| Formula | Symmetry | Theory | Remark | Result | lab value |
|---|---|---|---|---|---|
| ScFe<sub>2</sub>In | Fm-3m, No. 225 | r²SCAN | doubtful | Hill-averaged shear modulus G<sub>H</sub> 19.48 GPa; Young's modulus (Voigt–Reuss–Hill average) 54.81 GPa; second-order elastic constant C<sub>11</sub> 104.7 GPa; second-order elastic constant C<sub>12</sub> 94.77 GPa; second-order elastic constant C<sub>44</sub> 44.03 GPa; ν<sub>VRH</sub> 0.407 | - |
| CsNaZnS2 | C2/c | SevenNet-0 (machine-learned potential) | doubtful: the cell is unstable against strain in DFT | Hill-averaged shear modulus G<sub>H</sub> 9.46 GPa; Young's modulus (Voigt–Reuss–Hill average) 25.64 GPa; ν<sub>VRH</sub> 0.355; polycrystalline P-wave velocity 3.471 km s⁻¹; polycrystalline shear wave velocity 1.645 km s⁻¹; elastic Debye temperature θ<sub>D</sub> 183.4 K | - |
| TiCu<sub>2</sub>Ga | P6<sub>3</sub>/mmc, No. 194 | SevenNet-l3i5 (machine-learned potential) | - | Hill-averaged shear modulus G<sub>H</sub> 31.77 GPa; Young's modulus (Voigt–Reuss–Hill average) 88.04 GPa; second-order elastic constant C<sub>11</sub> 183.6 GPa; second-order elastic constant C<sub>12</sub> 136.9 GPa; second-order elastic constant C<sub>13</sub> 82.90 GPa; second-order elastic constant C<sub>33</sub> 188.2 GPa | - |
| NaSr<sub>2</sub>InI<sub>4</sub>Br<sub>2</sub> | P1, No. 1 | MACE-MPA-0 (machine-learned potential) | - | Hill-averaged shear modulus G<sub>H</sub> 4.76 GPa; Young's modulus (Voigt–Reuss–Hill average) 12.94 GPa; ω<sub>max</sub>(Γ) of the simulation cell 144.6 cm^-1; NaSr<sub>2</sub>InBr<sub>6</sub>–NaSr<sub>2</sub>InI<sub>6</sub> mixing energy (R3 endmembers as reference) 7.080 meV per atom; ν<sub>VRH</sub> 0.359; polycrystalline P-wave velocity 2.410 km s⁻¹ | - |
| magnesium boron nitride | P4/mmm, No. 123 | PET-OMat-S (machine-learned potential) | - | Hill-averaged shear modulus G<sub>H</sub> 54.78 GPa; Young's modulus (Voigt–Reuss–Hill average) 141.1 GPa; second-order elastic constant C<sub>11</sub> 243.6 GPa; second-order elastic constant C<sub>12</sub> 27.93 GPa; second-order elastic constant C<sub>13</sub> 56.55 GPa; second-order elastic constant C<sub>33</sub> 226.8 GPa | - |
| TlMgInCl<sub>6</sub> | P312, No. 149 | PET-MAD-S 1.6 (machine-learned potential) | - | Hill-averaged shear modulus G<sub>H</sub> 8.27 GPa; Young's modulus (Voigt–Reuss–Hill average) 21.83 GPa; second-order elastic constant C<sub>11</sub> 42.04 GPa; second-order elastic constant C<sub>12</sub> 18.88 GPa; second-order elastic constant C<sub>13</sub> 13.70 GPa; second-order elastic constant C<sub>33</sub> 20.52 GPa | - |
| BaCdO<sub>2</sub> | R-3m, No. 166 | GGA-PBEsol | doubtful: two programs disagree under PBEsol | Hill-averaged shear modulus G<sub>H</sub> 15.82 GPa; Young's modulus (Voigt–Reuss–Hill average) 45.07 GPa; polycrystalline shear wave velocity 1.486 km s⁻¹; elastic Debye temperature θ<sub>D</sub> 198.1 K | - |
| LaMgAg2In2 | P-3m1 | PET-MAD-S 1.6 (machine-learned potential) | - | Hill-averaged shear modulus G<sub>H</sub> 18.57 GPa; Young's modulus (Voigt–Reuss–Hill average) 50.84 GPa; second-order elastic constant C<sub>11</sub> 110.0 GPa; second-order elastic constant C<sub>12</sub> 54.45 GPa; second-order elastic constant C<sub>13</sub> 44.15 GPa; second-order elastic constant C<sub>33</sub> 84.26 GPa | - |
| Ta<sub>2</sub>NbRh<sub>9</sub> | P-3m1, No. 164 | PET-OMat-S (machine-learned potential) | - | Hill-averaged shear modulus G<sub>H</sub> 144.9 GPa; Young's modulus (Voigt–Reuss–Hill average) 364.1 GPa; second-order elastic constant C<sub>11</sub> 466.3 GPa; second-order elastic constant C<sub>12</sub> 154.2 GPa; second-order elastic constant C<sub>13</sub> 127.3 GPa; second-order elastic constant C<sub>33</sub> 493.6 GPa | - |
| Pb<sub>7</sub>S<sub>5</sub>SeTe | R3m, No. 160 | r²SCAN | - | Hill-averaged shear modulus G<sub>H</sub> 30.53 GPa; Young's modulus (Voigt–Reuss–Hill average) 77.10 GPa; second-order elastic constant C<sub>11</sub> 92.89 GPa; second-order elastic constant C<sub>12</sub> 29.31 GPa; second-order elastic constant C<sub>13</sub> 41.20 GPa | - |
| HfGeS<sub>4</sub> | I4<sub>1</sub>/a, No. 88 | SevenNet-l3i5 (machine-learned potential) | - | Hill-averaged shear modulus G<sub>H</sub> 30.98 GPa; Young's modulus (Voigt–Reuss–Hill average) 83.73 GPa; second-order elastic constant C<sub>11</sub> 147.5 GPa; second-order elastic constant C<sub>12</sub> 72.31 GPa; second-order elastic constant C<sub>13</sub> 69.58 GPa; second-order elastic constant C<sub>33</sub> 128.7 GPa | - |
| cubic AgCl6Cs2Ir | Fm-3m | MACE-MPA-0 (machine-learned potential) | - | Hill-averaged shear modulus G<sub>H</sub> 12.13 GPa; Young's modulus (Voigt–Reuss–Hill average) 30.72 GPa; second-order elastic constant C<sub>11</sub> 38.01 GPa; second-order elastic constant C<sub>12</sub> 13.85 GPa; second-order elastic constant C<sub>44</sub> 12.16 GPa; ν<sub>VRH</sub> 0.266 | - |
| Ag<sub>2</sub>HgSiTe<sub>4</sub> | Pmn2<sub>1</sub>, No. 31 | MACE-MPA-0 (machine-learned potential) | - | Hill-averaged shear modulus G<sub>H</sub> 11.70 GPa; Young's modulus (Voigt–Reuss–Hill average) 31.54 GPa; ν<sub>VRH</sub> 0.348; polycrystalline P-wave velocity 2.880 km s⁻¹; polycrystalline shear wave velocity 1.392 km s⁻¹; elastic Debye temperature θ<sub>D</sub> 145.5 K | - |
| BaAs<sub>2</sub>P | C2/m, No. 12 | PET-OMAD-S (machine-learned potential) | - | Hill-averaged shear modulus G<sub>H</sub> 21.14 GPa; Young's modulus (Voigt–Reuss–Hill average) 53.89 GPa; ν<sub>VRH</sub> 0.275; polycrystalline P-wave velocity 3.665 km s⁻¹; polycrystalline shear wave velocity 2.042 km s⁻¹; elastic Debye temperature θ<sub>D</sub> 228.4 K | - |
| gallium(III) oxide | R-3, No. 148 | r²SCAN | - | Hill-averaged shear modulus G<sub>H</sub> 94.07 GPa; Young's modulus (Voigt–Reuss–Hill average) 241.6 GPa; second-order elastic constant C<sub>11</sub> 396.6 GPa; second-order elastic constant C<sub>12</sub> 157.8 GPa; second-order elastic constant C<sub>13</sub> 93.41 GPa | Ga2O3 (β, C2/m): shear modulus 88 GPa (single crystal), Young's modulus 261 GPa (single crystal, nanomechanical resonators) |
| Zn<sub>3</sub>SeTe<sub>2</sub> | Pmm2, No. 25 | Stillinger-Weber (force field) | - | Hill-averaged shear modulus G<sub>H</sub> 27.85 GPa; Young's modulus (Voigt–Reuss–Hill average) 73.55 GPa; ν<sub>VRH</sub> 0.321; polycrystalline P-wave velocity 4.361 km s⁻¹; polycrystalline shear wave velocity 2.241 km s⁻¹; elastic Debye temperature θ<sub>D</sub> 250.8 K | - |
| Ag<sub>5</sub>Cu | P4/mmm, No. 123 | PET-OMAD-S (machine-learned potential) | - | Hill-averaged shear modulus G<sub>H</sub> 35.60 GPa; Young's modulus (Voigt–Reuss–Hill average) 97.10 GPa; second-order elastic constant C<sub>11</sub> 172.7 GPa; second-order elastic constant C<sub>12</sub> 72.36 GPa; second-order elastic constant C<sub>13</sub> 110.5 GPa; second-order elastic constant C<sub>33</sub> 136.1 GPa | - |
| ordered PbS<sub>0.6</sub>Se<sub>0.4</sub> | R-3m, No. 166 | optB88-vdW | - | Hill-averaged shear modulus G<sub>H</sub> 28.58 GPa; Young's modulus (Voigt–Reuss–Hill average) 71.71 GPa; second-order elastic constant C<sub>11</sub> 84.66 GPa; second-order elastic constant C<sub>12</sub> 25.56 GPa; second-order elastic constant C<sub>13</sub> 36.06 GPa | - |
| CuAsS2 | Pnma | PET-MAD-S 1.6 (machine-learned potential) | - | Hill-averaged shear modulus G<sub>H</sub> 21.14 GPa; Young's modulus (Voigt–Reuss–Hill average) 52.50 GPa; ν<sub>VRH</sub> 0.242; polycrystalline P-wave velocity 3.826 km s⁻¹; polycrystalline shear wave velocity 2.233 km s⁻¹; elastic Debye temperature θ<sub>D</sub> 272.4 K | - |
| NaLi3H4Se4 | C2 | PET-MAD-S 1.6+D3(BJ) (machine-learned potential) | - | Hill-averaged shear modulus G<sub>H</sub> 7.37 GPa; Young's modulus (Voigt–Reuss–Hill average) 19.42 GPa; ω<sub>max</sub>(Γ) of the simulation cell 2371 cm^-1; ν<sub>VRH</sub> 0.318; polycrystalline P-wave velocity 3.213 km s⁻¹; polycrystalline shear wave velocity 1.659 km s⁻¹ | - |
| ZrPt<sub>2</sub>Cu | I4/mmm, No. 139 | SevenNet-0 (machine-learned potential) | - | Hill-averaged shear modulus G<sub>H</sub> 37.46 GPa; Young's modulus (Voigt–Reuss–Hill average) 105.8 GPa; second-order elastic constant C<sub>11</sub> 224.1 GPa; second-order elastic constant C<sub>12</sub> 197.8 GPa; second-order elastic constant C<sub>13</sub> 173.8 GPa; second-order elastic constant C<sub>33</sub> 287.7 GPa | - |
| RuCu<sub>2</sub>Al<sub>3</sub> | P-3m1, No. 164 | PET-MAD-S 1.6 (machine-learned potential) | - | Hill-averaged shear modulus G<sub>H</sub> 69.94 GPa; Young's modulus (Voigt–Reuss–Hill average) 180.5 GPa; second-order elastic constant C<sub>11</sub> 272.6 GPa; second-order elastic constant C<sub>12</sub> 97.31 GPa; second-order elastic constant C<sub>13</sub> 65.65 GPa; second-order elastic constant C<sub>33</sub> 289.9 GPa | - |
| Ca<sub>2</sub>CN<sub>2</sub>F<sub>2</sub> | P-3m1, No. 164 | GGA-PBEsol | - | Hill-averaged shear modulus G<sub>H</sub> 20.99 GPa; Young's modulus (Voigt–Reuss–Hill average) 57.89 GPa; second-order elastic constant C<sub>11</sub> 115.4 GPa; second-order elastic constant C<sub>12</sub> 48.82 GPa; second-order elastic constant C<sub>13</sub> 61.84 GPa | - |
| AgSi<sub>2</sub>P<sub>3</sub> | Imm2, No. 44 | PET-OMat-S+D3(BJ) (machine-learned potential) | - | Hill-averaged shear modulus G<sub>H</sub> 38.67 GPa; Young's modulus (Voigt–Reuss–Hill average) 101.7 GPa; ν<sub>VRH</sub> 0.315; polycrystalline P-wave velocity 6.183 km s⁻¹; polycrystalline shear wave velocity 3.215 km s⁻¹; elastic Debye temperature θ<sub>D</sub> 401.3 K | - |
| ordered In<sub>0.25</sub>Ga<sub>0.75</sub>Sb | Pm, No. 6 | GGA-PBEsol | - | Hill-averaged shear modulus G<sub>H</sub> 26.36 GPa; Young's modulus (Voigt–Reuss–Hill average) 66.94 GPa; ν<sub>VRH</sub> 0.270; Vickers hardness (empirical model) 3.981 GPa; polycrystalline P-wave velocity 3.858 km s⁻¹; polycrystalline shear wave velocity 2.167 km s⁻¹ | - |
| Hg<sub>4</sub>At<sub>3</sub>Br<sub>5</sub> | Cm, No. 8 | rVV10 | - | Hill-averaged shear modulus G<sub>H</sub> 5.65 GPa; Young's modulus (Voigt–Reuss–Hill average) 14.90 GPa; ω<sub>max</sub>(Γ) of the simulation cell 197.4 cm^-1; HgAt<sub>2</sub>–HgBr<sub>2</sub> mixing energy (Cmc21 endmembers as reference) 7.073 meV per atom; ν<sub>VRH</sub> 0.320 | - |
| Co<sub>2</sub>NiPt<sub>3</sub>Cu<sub>6</sub> | C2/m, No. 12 | SevenNet-0 (machine-learned potential) | - | Hill-averaged shear modulus G<sub>H</sub> 45.73 GPa; Young's modulus (Voigt–Reuss–Hill average) 126.6 GPa; ω<sub>max</sub>(Γ) of the simulation cell 251.8 cm^-1; CoPtCu<sub>2</sub>–NiPtCu<sub>2</sub> mixing energy (R-3m endmembers as reference) 7.801 meV per atom; ν<sub>VRH</sub> 0.385; polycrystalline P-wave velocity 4.475 km s⁻¹ | - |
| InGaTe<sub>5</sub> | Cmc2<sub>1</sub>, No. 36 | PET-MAD-S 1.6+D3(BJ) (machine-learned potential) | - | Hill-averaged shear modulus G<sub>H</sub> 9.85 GPa; Young's modulus (Voigt–Reuss–Hill average) 25.12 GPa; ω<sub>max</sub>(Γ) of the simulation cell 231.8 cm^-1; ν<sub>VRH</sub> 0.276 | - |
| WPdCu | Cmcm, No. 63 | PET-OMat-S (machine-learned potential) | - | Hill-averaged shear modulus G<sub>H</sub> 66.62 GPa; Young's modulus (Voigt–Reuss–Hill average) 180.6 GPa; ν<sub>VRH</sub> 0.355; polycrystalline P-wave velocity 4.654 km s⁻¹; polycrystalline shear wave velocity 2.204 km s⁻¹; elastic Debye temperature θ<sub>D</sub> 304.3 K | - |
| Mg<sub>3</sub>CdZn<sub>4</sub>Se<sub>8</sub> | P3m1, No. 156 | PET-OMAD-S (machine-learned potential) | - | Hill-averaged shear modulus G<sub>H</sub> 18.72 GPa; Young's modulus (Voigt–Reuss–Hill average) 50.28 GPa; second-order elastic constant C<sub>11</sub> 80.05 GPa; second-order elastic constant C<sub>12</sub> 43.03 GPa; second-order elastic constant C<sub>13</sub> 34.95 GPa; second-order elastic constant C<sub>33</sub> 95.71 GPa | - |
| Al7P4Sb2As | P1 | SevenNet-l3i5 (machine-learned potential) | - | Hill-averaged shear modulus G<sub>H</sub> 32.01 GPa; Young's modulus (Voigt–Reuss–Hill average) 82.41 GPa; ω<sub>max</sub>(Γ) of the simulation cell 382.1 cm^-1; Al<sub>7</sub>P<sub>4</sub>Sb<sub>3</sub>–Al<sub>7</sub>P<sub>4</sub>As<sub>3</sub> mixing energy (R3 endmembers as reference) 6.684 meV per atom; ν<sub>VRH</sub> 0.287; Vickers hardness (empirical model) 4.834 GPa | - |
| Cd4Zn3Te7 | R3m | PET-OMat-S (machine-learned potential) | - | Hill-averaged shear modulus G<sub>H</sub> 15.66 GPa; Young's modulus (Voigt–Reuss–Hill average) 41.17 GPa; second-order elastic constant C<sub>11</sub> 60.07 GPa; second-order elastic constant C<sub>12</sub> 25.57 GPa; second-order elastic constant C<sub>13</sub> 22.76 GPa; second-order elastic constant C<sub>33</sub> 70.23 GPa | - |